Simulation summary

According to CCSD(T)//ωB97X-D3(BJ), the gas-phase electron-impact dissociative ionization Mo(CO)(N2) + e⁻ → N2⁺ + Mo(CO) + 2e⁻ (remark: not checked against measurements; a ground state's spin is unsure) has a 0 K thermochemical threshold energy of 16.25 eV. According to r²SCAN, an O atom (bonded to 1 In, 1 Ga and 1 Zn; to 1 In, 2 Ga and 1 Zn without the defect; 3.65 Å from the defect) at an O vacancy (charge +2; the missing O was bonded to 1 In, 1 Ga and 2 Zn; nearest metals Zn at 1.8 Å, Zn at 1.8 Å, Ga at 2.7 Å, In at 3.0 Å and Zn at 3.0 Å) in a-InGaZnO4 model prepared by cooling at 3 K/ps (remark: not checked against measurements; a learned potential made the glass; includes a lasting rearrangement of the glass; without the cell's charged background, about 0.2 eV higher per unit of positive charge; with the core hole its sign may differ) has an initial-state O 1s core-level shift (CLS) from the mean O binding energy in the defect-free film of 0.43 eV and an initial-state contribution to the O 1s binding energy shift, referenced to the same atom with no defect present of -0.04 eV. At the r²SCAN level, silicon carbide (SiC) (No. 186) (4H polytype, in shear on (10-10) along [0001], other stresses relaxed) shows an E_strain at shear strain γ = 1.4% of 1.1 meV atom⁻¹, an E_strain at shear strain γ = 3.5% of 6.8 meV atom⁻¹, an E_strain at shear strain γ = 7% of 27.2 meV atom⁻¹, an E_strain at shear strain γ = 10.5% of 60.8 meV atom⁻¹, an E_strain at shear strain γ = 14% of 107.1 meV atom⁻¹ and an E_strain at shear strain γ = 17.5% of 165.2 meV atom⁻¹. At the r2SCAN-D4 on a saddle from the learned potential OrbMol-v2 level, the gas-phase oxidative addition Ir(MeCp) + CH4 → IrH(MeCp)(CH3) (remark: not checked against measurements; DFT didn't confirm this saddle; strong spin-orbit coupling is left out) shows a transition-state electronic energy relative to the separated reactants (triplet path, step 1 of 2) of 10.3 kJ/mol. According to HSE06-D3(BJ)//r2SCAN+rVV10, the reaction Ga* + 3 F* + 3 CH3COOH(g) → Ga vacancy + Ga(CH3COO)3(g) + 3 HF(g) at a top Ga atom (originally bonded to 3 F and 2 O) on fluorinated β-Ga2O3(010), with 11.6 F per nm² (1.37 nm² cell) (remark: r2SCAN+rVV10 missed its lab check on which materials etch; the surface is metastable, as it has a lower form) has an overall reaction energy per atom removed of 3.59 eV. At the r2SCAN+rVV10 level, (cyclopentadienyl)tris(dimethylamido)hafnium adsorbed on a full inhibitor layer of 1,2,4-triazole (bound by triazole → C2H3N3*; 2.7 per nm²), less one molecule per cell, on bare W(110) (1.48 nm² cell) (remark: not checked against measurements) shows a ΔE_ads for the molecularly adsorbed state (negative = stable) of -2.44 eV. According to r²SCAN, Mg_Al at the (112)[1-10] symmetric tilt grain boundary in θ-CuAl2 (substituting on the most open Al site, one solute atom per 0.83 nm²) (remark: not checked against measurements) has an E_seg relative to a substitutional site in bulk CuAl2 (negative if bound) of -0.26 eV. According to PBE0-D3(BJ)//ωB97X-D3(BJ), the gas-phase dissociative electron attachment e⁻ + BMe2Cl → BMe2 + Cl⁻ (remark: not checked against measurements) has a 0 K thermochemical threshold energy of 1.76 eV.